Calculated properties

Ca3Mg2Al in Cmmm by r²SCAN -> energy width ΔE of the hyperbolic window 0.00 eV, absorptive part ε2 of the interband dielectric function averaged from 800 to 2500 nm 26
V3Mn2Ga2 in R-3m, rhombohedral by r²SCAN -> max. atomic-sphere spin moment ms 2.88 μ_B
SrAgF6 in R-3m, rhombohedral by r²SCAN -> 450 nm reflectance 30 %, 550 nm reflectance 19 %, 633 nm reflectance 14 %, 650 nm reflectance 13 %
Fe3CoPd4 in C2/m, monoclinic by r²SCAN -> N(EF) 0.43 per eV per atom
Rb2CuAmCl6 in C2/m by r2SCAN+rVV10 -> electric field gradient (EFG) Vzz at rubidium nuclei -0.82 ×10²¹ V/m², asymmetry parameter of the electric field gradient at Rb 0.83, size of the Rb NMR quadrupolar coupling CQ 2.64 MHz, highest Rb NQR frequency 1.46 MHz, electric field gradient (EFG) Vzz at copper nuclei -3.88 ×10²¹ V/m², asymmetry parameter of the electric field gradient at Cu 0.13
NaLiMoF6 in C2/c, monoclinic by r2SCAN+U -> average volume of sodium atoms by Bader partitioning 8.3 Å^3, average volume of lithium atoms by Bader partitioning 2.9 Å^3, average volume of molybdenum atoms by Bader partitioning 10.6 Å^3, average volume of fluorine atoms by Bader partitioning 15.5 Å^3
Sr2AuP in P2_1/m, monoclinic by r2SCAN+rVV10 shifted to the HSE06 gap -> refractive index (589 nm, 4° from c) 3.29, refractive index n for 589 nm light polarised nearly normal to the b–c plane 4.45, RI at 589 nm (along b) 4.65
ordered Hg0.5Zn0.5O in R-3m, rhombohedral by r²SCAN -> average partial charge on mercury by Bader partitioning 0.80 e, average partial charge on zinc by Bader partitioning 1.39 e, average partial charge on oxygen by Bader partitioning -1.09 e